First-principles data

compound  system  theory  remark  log10(net TOF / s⁻¹) at 150 °C, without competing reactions  log10(net TOF / s⁻¹) at 250 °C, without competing reactions  log10(net TOF / s⁻¹) at 350 °C, without competing reactions  log10(net TOF / s⁻¹) at 450 °C, without competing reactions
a-SiO₂ with an OH site density of 4.1 sites/nm²  reaction C4H11O2Si* + H* → C4H10 + H2O2Si* at a full inhibitor layer of butyltrihydroxysilane (bound by Si(nBu)(OH)3 + H* → SiC4H11O2* + H2O; 2.8 per nm²), 1.45 nm² of surface per supercell  transition-state theory on optB88-vdW//r²SCAN+rVV10  r2SCAN+rVV10 missed its lab check on layers' densities and losses; a higher saddle may lie on the way; one patch of a glass that a learned potential made; the slab has a lower form; with estimated vibrations  -17.5  -11.7  -7.7  -4.9